Simulation summary

Within r²SCAN+U, O12 P3 Sn1 Ti2 in R-3c, #167 is found to have a theoretical smallest direct gap of 0.22 eV and a theoretical band-gap energy (incl. SOC) of 0.16 eV. Ca3AuSn3Bi2 in P-62m was studied in r²SCAN+rVV10 (remark: elastically unstable), where its ρ<sub>calc</sub> equals 7.14 g/cc. Within r2SCAN meta-GGA, Al5 Ru1 in I4/mcm, #140 is found to have a closest Ru–Al contact distance of 2.42 Å. Ca2 Ga4 Ge1 Pd3 in P-4m2, #115 was studied in r2SCAN meta-GGA, where its real part ε<sub>1</sub> of the complex permittivity for 633 nm light equals -9.3 and its dielectric loss factor ε″ at 633 nm wavelength equals 14. Within r2SCAN meta-GGA, CaY3Mg6 in P21/m is found to have a plasma energy of 2.30 eV, an RMS Fermi velocity of 2.93 ×10⁵ m/s, an interconnect figure of merit ρλ of 29.9 ×10⁻¹⁶ Ω m², a lowest plasma frequency ω<sub>p</sub> of 1.99 eV, a maximum plasma frequency of 2.64 eV and a ρλ along the most favorable axis of 24.0 ×10⁻¹⁶ Ω m². Within r²SCAN+rVV10, Fr2 I6 Ta1 in I4/mmm, #139 is found to have an E<sub>hull</sub> of 0.0 meV atom⁻¹, a ρ<sub>calc</sub> of 5.95 g/cc and a formation energy E<sub>f</sub> calculated with spin–orbit coupling (SOC) of -1.099 eV/atom. Within r2SCAN meta-GGA, O6 Rh1 Sr3 Tb1 in R-3c, #167 is found to have a bulk/shear modulus ratio of 1.82, a v<sub>l</sub> of 5.59 km s⁻¹, a S-wave velocity V<sub>S</sub> of 3.15 km s⁻¹, an average sound velocity of 3.50 km s⁻¹, a T<sub>Debye</sub> of 430 K and a κ<sub>ph</sub>,min of 1.1 W/(m·K). Within r2SCAN meta-GGA, B12 Y1 in Fm-3m, #225 is found to have a D(E<sub>F</sub>) of 0.074 per eV per atom. Within r²SCAN+U, Co2 Cr1 Mn3 O24 P6 in P1, #1 is found to have a Cr-site V<sub>zz</sub> of 1.45 ×10²¹ V/m², an EFG asymmetry parameter η at the Cr site of 0.73, a Cr NQCC (absolute value) of 5.26 MHz and a highest ν<sub>NQR</sub>(Cr) of 2.85 MHz. C<sub>12</sub>H<sub>12</sub>IN<sub>3</sub>O in P-1, #2 was studied in r²SCAN + spin-orbit coupling, where its spin splitting ΔE<sub>VB</sub> equals 0.00 meV, its valence-band spin-splitting constant equals 0.00 eV Å, its conduction band spin-splitting energy equals 0.00 meV and its spin-splitting coefficient α<sub>CB</sub> equals 0.00 eV Å. Ag2 F8 Ga1 Sr1 in P2/m, #10 was studied in r2SCAN meta-GGA, where its electron DOS mass m<sub>de</sub> equals 4.2 mₑ, its effective conduction band density of states (300 K) equals 2.1e+20 cm^-3, its spacing of the two lowest conduction bands in the spin channel of the CBM equals 3.69 eV, its energy separation to the opposite-spin conduction band minimum equals 2.94 eV, its effective mass of a hole (m*<sub>h</sub>) equals 6.3 mₑ and its hole density-of-states effective mass equals 5.7 mₑ. Within r²SCAN+rVV10 shifted to the HSE06 gap, Al1 Cl6 In2 K1 in P-3m1, #164 is found to have a photon energy hν at the 1 per micron onset of direct absorption of 4.52 eV, a theoretical E<sub>onset</sub> − E<sub>g</sub> of 0.00 eV, a photon energy hν at the 10 per micron onset of direct absorption of 4.54 eV, an α at 589 nm (direct transitions only) of 0.00 per μm and a maximum theoretical PV efficiency for a 0.5-micrometer-thick absorber (direct absorption only) of 0.0 %. Within r2SCAN meta-GGA, Ta1 Ti2 Zn1 in P4/mmm, #123 is found to have a real part ε<sub>1</sub> of the complex permittivity for 633 nm light of 6.4 and a dielectric loss factor ε″ at 633 nm wavelength of 21. Cs2Li2ThSe4 in C2/m was studied in HSE06 hybrid DFT, where its theoretical electronic band gap equals 2.75 eV. Cu1 Hf4 Ir1 in P4/mmm, #123 was studied in r2SCAN meta-GGA, where its volume-specific absorption cross-section σ<sub>abs</sub>/V of a small sphere in H₂O (400–700 nm) equals 14 μm²/μm³ and its volume-specific absorption cross-section σ<sub>abs</sub>/V of a small sphere in H₂O (700–1350 nm) equals 5.2 μm²/μm³. Within r2SCAN meta-GGA, Fe4 Si2 Tm1 in Pnnm, #58 is found to have a resistivity–mean free path product along the worst axis of 23.1 ×10⁻¹⁶ Ω m² and a transport spin polarization of 75 %.